First-principles data

Calculations on nitrogen adatom on NH-precovered molybdenum (110) (7.1 × 10¹⁴ NH per cm²) (simulation cell of 1.12 nm² in the surface plane) with rev-vdW-DF2 (remark: the layer has a lower arrangement that the search missed; the search may have missed a lower arrangement of the layer) yield a q_Bader(ads) of -1.36 e, a change in work function due to adsorption of -0.04 eV and a highest adsorbate normal-mode frequency (harmonic approximation) of 662 cm-1. With rev-vdW-DF2, we obtain for HCOOH adsorbed on Ru(0001) precovered with 1.9 (EtCp) per nm² (1.59 nm² cell) a q_Bader(ads) of -0.15 e, a change in work function due to adsorption of -0.23 eV and a highest adsorbate normal-mode frequency (harmonic approximation) of 2959 cm-1. Calculations on atomic N adsorbed on α-cristobalite SiO2(101) with 2.4 OSiMe3 and 2.4 OH per nm² (coverage of 0.61 × 10¹⁴ cm⁻²) with r²SCAN+rVV10 (remark: one of several forms of this termination; at best metastable, as a reacted form is lower in r2SCAN+rVV10) yield a total Bader charge summed over the adsorbate atoms, net of nuclear charge of -0.01 e, an adsorption-induced vacuum level shift of 0.00 eV and an adsorbate magnetic moment, Hirshfeld spin analysis, magnitude of 2.84 Bohr magnetons. With r²SCAN+rVV10, we obtain for SiCl4 adsorbed on fluorinated bixbyite In2O3(111) with 3.4 bridging F per nm² (adsorbed as the whole molecule, 0.56 per square nanometre) (remark: at best metastable, as a reacted form is lower in r2SCAN+rVV10; a bond of the surface opens) a total Bader charge summed over the adsorbate atoms, net of nuclear charge of 0.17 e and an adsorption-induced vacuum level shift of 0.02 eV.